Calculated properties

At the DFT-r2SCAN level, a Si dangling bond (backed by three C) with added NH2 near the interface of SiO2 on the polar faces of 4H-SiC (model 3) (0.7 Å into the 4H-SiC from interface 1, the Si face, (0001), of 4H-SiC against SiO2) (remark: one site in one model; its depth differs with its charge; this method missed its lab check) shows a N-H bond length, charge state 0 of 1.011 angstrom, a harmonic N-H bond-stretching frequency, q = 0 of 3568 1/cm, a N-H stretching-mode wavenumber including anharmonicity, charge state 0 of 3426 1/cm, a harmonic N-D stretch wavenumber at charge state 0 of 2607 1/cm and an anharmonic N-deuterium stretching vibrational frequency in the 0 charge state of 2531 1/cm.